Simulation summary

rev-vdW-DF2 gives Ru(C2H5)Cp(CO)2 adsorbed on Ru(0001) precovered with 1.3 (Cp) per nm² (slab cell with a surface area of 1.59 nm²) a net Bader charge on the adsorbate of -0.86 e, a work function change on adsorption of -0.48 eV and a highest harmonic wavenumber of the adsorbate of 3159 cm-1.
rev-vdW-DF2 gives CH3CC on a ScSi(010) surface terminated by both Sc and Si atoms (indexed with c < a < b) a net Bader charge on the adsorbate of -1.91 e, a work function change on adsorption (one adsorbate per 1.16 nm²) of 0.29 eV and a highest harmonic wavenumber of the adsorbate of 2948 cm-1.
rev-vdW-DF2 predicts that Ru(CH3C(O)CC(CH3)O)(acac)(CO)2 adsorbed on Ru/Si-terminated CsCl-type RuSi(110) (acac: acetylacetonate) has a net Bader charge on the adsorbate of -2.37 e, a work function change on adsorption (one adsorbate per 1.7 nm²) of -0.92 eV and a highest harmonic wavenumber of the adsorbate of 3100 cm-1.
r2SCAN+rVV10 predicts that CH3F/α-quartz SiO2(0001), geminal silanol density 9.7 nm⁻² (associative (non-dissociative) adsorption at 0.70 nm⁻²) has a net Bader charge on the adsorbate of -0.01 e and a vacuum level shift on adsorption of -0.41 eV.